{"compound": "Ni6SiSb", "space_group": "P4/mmm, tetragonal", "method": "PET-OMat-S (machine-learned potential)", "lowest optical phonon at the zone centre (negative if imaginary) [cm⁻¹]": 115.4}